## Sr₂MnRh₄Sb₃ [P4̄m2], Bi_Sb center (4-fold site), Bi doping level: 16.7%
PBEsol+DMFT results
remark: not the ground state
largest persistent d-electron local moment in the paramagnet: 3.906 Bohr magnetons
largest equal-time local magnetic moment of any d shell: 3.996 Bohr magnetons

## Mg2NiCoSb2 [Ibam]
PBEsol+DMFT results
largest persistent d-electron local moment in the paramagnet: 0.590 Bohr magnetons
largest equal-time local magnetic moment of any d shell: 1.415 Bohr magnetons
quasiparticle mass renormalisation: 1.898

## zinc tungstate (ZnWO₄) [P2/c], Ru_W center, 1 of 4 replaced
PBEsol+DMFT results
largest persistent d-electron local moment in the paramagnet: 1.473 Bohr magnetons
largest equal-time local magnetic moment of any d shell: 2.074 Bohr magnetons

## Heusler MnCo₂Ge, Zn_Co center, 1 of 16 replaced
PBEsol+DMFT results
largest persistent d-electron local moment in the paramagnet: 3.416 Bohr magnetons
largest equal-time local magnetic moment of any d shell: 3.593 Bohr magnetons

## Y₂RuPt₃Ga₄ [P4̄m2], Pt_Ga[0] center (site 1 of 3), 30-atom simulation cell
PBEsol+DMFT results
largest persistent d-electron local moment in the paramagnet: 0.059 Bohr magnetons
largest equal-time local magnetic moment of any d shell: 1.445 Bohr magnetons

## HfCr₃Ge₂ [P6₃/mmc], Cᵢ[0] center, 36-atom simulation cell
PBEsol+DMFT results
largest persistent d-electron local moment in the paramagnet: 0.884 Bohr magnetons
largest equal-time local magnetic moment of any d shell: 2.172 Bohr magnetons

## Cr3Ir [Pm-3n], Co substituting for Ir, 25% Co
PBEsol+DMFT results
largest persistent d-electron local moment in the paramagnet: 0.384 Bohr magnetons
largest equal-time local magnetic moment of any d shell: 2.028 Bohr magnetons

## W₃Cr₂N₅ [P6̄m2]
PBEsol+DMFT results
largest persistent d-electron local moment in the paramagnet: 0.733 Bohr magnetons
largest equal-time local magnetic moment of any d shell: 2.107 Bohr magnetons

## CrAl₂ [Cmcm], v_Cr[0] center, 48-atom simulation cell
PBEsol+DMFT results
largest persistent d-electron local moment in the paramagnet: 2.025 Bohr magnetons
largest equal-time local magnetic moment of any d shell: 2.729 Bohr magnetons

## HfNi₈ [I4/mmm]
PBEsol+DMFT results
largest persistent d-electron local moment in the paramagnet: 0.194 Bohr magnetons
largest equal-time local magnetic moment of any d shell: 1.027 Bohr magnetons
quasiparticle mass renormalisation: 1.829

## CsCl-type ruthenium aluminide
PBEsol+DMFT results
largest persistent d-electron local moment in the paramagnet: 0.119 Bohr magnetons
largest equal-time local magnetic moment of any d shell: 1.410 Bohr magnetons

## La₄MnOSe₆ [P6₃mc], Sb_Se center (5-fold site), 1 of 12 replaced
PBEsol+DMFT results
largest persistent d-electron local moment in the paramagnet: 4.724 Bohr magnetons
largest equal-time local magnetic moment of any d shell: 4.755 Bohr magnetons

## L12 Fe₃Ge, Ga_Ge center, 1 of 8 replaced
PBEsol+DMFT results
largest persistent d-electron local moment in the paramagnet: 1.770 Bohr magnetons
largest equal-time local magnetic moment of any d shell: 2.317 Bohr magnetons

## Sr₂CrNbO₆ [C2/m]
PBEsol+DMFT results
remark: not the ground state
largest persistent d-electron local moment in the paramagnet: 2.869 Bohr magnetons
largest equal-time local magnetic moment of any d shell: 3.030 Bohr magnetons

## TlNiO3 [Pnma], (100) surface, 8.0 Å film
PBEsol+DMFT results
largest persistent d-electron local moment in the paramagnet: 1.007 Bohr magnetons
largest equal-time local magnetic moment of any d shell: 1.432 Bohr magnetons

## TiCo [Pm3̄m], Ir_Co center, 1 of 16 replaced
PBEsol+DMFT results
largest persistent d-electron local moment in the paramagnet: 0.512 Bohr magnetons
largest equal-time local magnetic moment of any d shell: 1.625 Bohr magnetons

## (0 1 0)-oriented RbNbS₃ surface [Cmc2₁], thickness t = 6.1 Å
PBEsol+DMFT results
largest persistent d-electron local moment in the paramagnet: 0.000 Bohr magnetons
largest equal-time local magnetic moment of any d shell: 1.639 Bohr magnetons

## NbRhCo₄ [F4̄3m], Co_Rh[0] center, 24-atom simulation cell
PBEsol+DMFT results
largest persistent d-electron local moment in the paramagnet: 1.355 Bohr magnetons
largest equal-time local magnetic moment of any d shell: 1.789 Bohr magnetons

## TaTiVSnS₈ [P2/m]
PBEsol+DMFT results
largest persistent d-electron local moment in the paramagnet: 1.738 Bohr magnetons
largest equal-time local magnetic moment of any d shell: 2.289 Bohr magnetons
quasiparticle mass renormalisation: 3.087

## CsCoS2 [Immm], Sb substituting for S (site 1 of 2), 1 in 16
PBEsol+DMFT results
largest persistent d-electron local moment in the paramagnet: 0.799 Bohr magnetons
largest equal-time local magnetic moment of any d shell: 1.705 Bohr magnetons

## Nb7Mn6 [R-3m]
PBEsol+DMFT results
largest persistent d-electron local moment in the paramagnet: 1.299 Bohr magnetons
largest equal-time local magnetic moment of any d shell: 2.429 Bohr magnetons
quasiparticle mass renormalisation: 2.192

## (1 1 0)-oriented Fe₂Co surface [I4/mmm], thickness t = 5.9 Å
PBEsol+DMFT results
largest persistent d-electron local moment in the paramagnet: 2.569 Bohr magnetons
largest equal-time local magnetic moment of any d shell: 2.776 Bohr magnetons

## Sc₂Co₃Cu₄ [Fmmm]
PBEsol+DMFT results
largest persistent d-electron local moment in the paramagnet: 0.621 Bohr magnetons
largest equal-time local magnetic moment of any d shell: 1.509 Bohr magnetons
quasiparticle mass renormalisation: 1.993

## bcc iron [Im3̄m], Ta_Fe center, Ta doping level: 6.25%
PBEsol+DMFT results
largest persistent d-electron local moment in the paramagnet: 2.056 Bohr magnetons
largest equal-time local magnetic moment of any d shell: 2.491 Bohr magnetons

## (1 1 0)-oriented K₂NaCrH₆ surface [Fm3̄m], thickness t = 5.7 Å
PBEsol+DMFT results
largest persistent d-electron local moment in the paramagnet: 3.319 Bohr magnetons
largest equal-time local magnetic moment of any d shell: 3.494 Bohr magnetons

## NiBiF5 [C2/c], Si substituting for Bi, 1 in 4
PBEsol+DMFT results
remark: not the ground state
largest persistent d-electron local moment in the paramagnet: 1.945 Bohr magnetons
largest equal-time local magnetic moment of any d shell: 1.960 Bohr magnetons

## ferroelectric lithium tantalate, Ni_Li center, 1 of 8 replaced
PBEsol+DMFT results
largest persistent d-electron local moment in the paramagnet: 1.912 Bohr magnetons
largest equal-time local magnetic moment of any d shell: 1.952 Bohr magnetons

## Hf2VS4Se2 [C2/m], sheet, 1 layer
PBEsol+DMFT results
largest persistent d-electron local moment in the paramagnet: 1.185 Bohr magnetons
largest equal-time local magnetic moment of any d shell: 1.933 Bohr magnetons
quasiparticle mass renormalisation: 2.448

## (101̄0)-oriented TiMn₂O₆ surface [P3̄1m], thickness t = 4.1 Å
PBEsol+DMFT results
remark: not the ground state
largest persistent d-electron local moment in the paramagnet: 2.876 Bohr magnetons
largest equal-time local magnetic moment of any d shell: 3.090 Bohr magnetons

## distrontium cuprate (Sr₂CuO₃) [Immm]
PBEsol+DMFT results
largest persistent d-electron local moment in the paramagnet: 0.138 Bohr magnetons
largest equal-time local magnetic moment of any d shell: 0.760 Bohr magnetons

## chalcopyrite copper indium diselenide, Fe_Cu center, Fe doping level: 25%
PBEsol+DMFT results
largest persistent d-electron local moment in the paramagnet: 2.839 Bohr magnetons
largest equal-time local magnetic moment of any d shell: 2.899 Bohr magnetons

## Mo2Ga2C [P63/mmc], V substituting for Mo, 25% V
PBEsol+DMFT results
largest persistent d-electron local moment in the paramagnet: 0.228 Bohr magnetons
largest equal-time local magnetic moment of any d shell: 1.806 Bohr magnetons